## RuCoNiAl [I-4m2]
DFT-HSE06 results
electronic density of states near the Fermi level (within about 0.4 eV): 0.299 states/eV per atom
DOS spin polarization near E_F: -14.61 %
maximum local spin moment: 2.248 Bohr magnetons

## CaSnS2 [P4/nmm], Pb replacing Sn, 1 out of 8
DFT-HSE06 results
calculated largest energy gap near the Fermi level: 0.859 eV
calculated HOMO-LUMO gap: 0.859 eV